Within r²SCAN+rVV10, SiMe3Cl adsorbed on Si(100)-(2×1), with one H on each dimer atom (coverage 0.85 per nm², intact) is found to have a deformation energy of the surface of 0.01 eV, a deformation energy of the adsorbate of 0.00 eV, an interaction energy of the deformed adsorbate and surface of -0.31 eV and a nonlocal dispersion term of the adsorption energy of -0.24 eV.
Within r²SCAN+rVV10, ZrCl4/Cl/Si0.5Ge0.5(100)-(2×1) with 1 ML Cl, i.e. one Cl per surface dimer atom (molecular adsorption, coverage 0.82 nm⁻²) (remark: one random arrangement of the alloy) is found to have a deformation energy of the surface of 0.01 eV, a deformation energy of the adsorbate of 0.03 eV, an interaction energy of the deformed adsorbate and surface of -0.40 eV, a nonlocal dispersion term of the adsorption energy of -0.27 eV, a zero-point energy change on adsorption of 0.01 eV and a highest harmonic wavenumber of the adsorbate of 419 cm-1.